Crystal, Symmetry, Theory, Remark, top zone-centre optical mode [1/cm]
orthorhombic BeCdS2, #33, r2SCANh, without LO-TO splitting, 561